Computed values

compound, symmetry, theory, result
Sr2PrCu2GaO7, Ima2, r2SCAN meta-GGA, electron DOS mass mde 1.9 m₀; 300 K effective density of conduction-band states NC 6.6e+19 per cm³; energy separation to the next conduction band of the same spin 0.02 eV; hole effective mass 0.62 m₀; valence band DOS mass 2.2 m₀; effective density of states in the valence band at 300 K 8.3e+19 per cm³
Rb6OTe2, P-3m1, r²SCAN+rVV10, electron DOS mass mde 0.32 m₀; 300 K effective density of conduction-band states NC 4.5e+18 per cm³; energy distance from the lowest conduction band to the next 1.79 eV; hole effective mass 19 m₀; valence band DOS mass 20 m₀; effective density of states in the valence band at 300 K 2.3e+21 per cm³
Ca3Ti2O7, I4/mmm, r2SCAN meta-GGA, electron DOS mass mde 1.5 m₀; 300 K effective density of conduction-band states NC 4.4e+19 per cm³; energy distance from the lowest conduction band to the next 0.07 eV; hole effective mass 1.6 m₀; valence band DOS mass 2.8 m₀; effective density of states in the valence band at 300 K 1.1e+20 per cm³
Br3 Cl4 Nb3 Te1, P3m1, r²SCAN+rVV10, electron DOS mass mde 5.4 m₀; 300 K effective density of conduction-band states NC 3.1e+20 per cm³; energy distance from the lowest conduction band to the next 0.63 eV; hole effective mass 11 m₀; valence band DOS mass 12 m₀; effective density of states in the valence band at 300 K 1e+21 per cm³